DFT results

crystal & symmetry & theory & result \\
\hline
Tl2YPuS4 & P2/m & r2SCAN+rVV10 & mean Bader basin volume (Tl) 29.8 Å³; mean Bader basin volume (Y) 14.6 Å³; mean Bader basin volume (Pu) 20.4 Å³; mean Bader basin volume (S) 29.0 Å³ \\
LiBF$_4$·H$_2$O & Pnna & r2SCAN meta-GGA & mean Bader basin volume (Li) 3.0 Å³; mean Bader basin volume (H) 2.1 Å³; mean Bader basin volume (B) 1.0 Å³; mean Bader basin volume (O) 16.3 Å³; mean Bader basin volume (F) 14.9 Å³ \\
Ac2CuSbS5 & Cmc21 & r2SCAN meta-GGA & mean Bader basin volume (Cu) 13.6 Å³; mean Bader basin volume (Ac) 23.7 Å³; mean Bader basin volume (Sb) 20.7 Å³; mean Bader basin volume (S) 26.4 Å³ \\
MgGaAl$_3$ & P2$_1$/m & r2SCAN meta-GGA & mean Bader basin volume (Mg) 7.0 Å³; mean Bader basin volume (Ga) 28.4 Å³; mean Bader basin volume (Al) 18.4 Å³ \\
Ba$_2$Pt$_3$CuGe$_4$ & P-4m2 & r2SCAN meta-GGA & mean Bader basin volume (Ba) 23.6 Å³; mean Bader basin volume (Pt) 24.3 Å³; mean Bader basin volume (Cu) 15.8 Å³; mean Bader basin volume (Ge) 17.7 Å³ \\
NiPdAu$_2$ & P4/mmm & r2SCAN meta-GGA & mean Bader basin volume (Ni) 10.5 Å³; mean Bader basin volume (Pd) 15.2 Å³; mean Bader basin volume (Au) 17.4 Å³ \\
TaNbVMo & Imm2 & r2SCAN meta-GGA & mean Bader basin volume (Ta) 17.4 Å³; mean Bader basin volume (Nb) 16.6 Å³; mean Bader basin volume (V) 12.5 Å³; mean Bader basin volume (Mo) 18.6 Å³ \\
Nb$_3$Co$_6$Si$_2$ & Im-3m & r2SCAN meta-GGA & mean Bader basin volume (Nb) 14.6 Å³; mean Bader basin volume (Co) 11.1 Å³; mean Bader basin volume (Si) 13.0 Å³ \\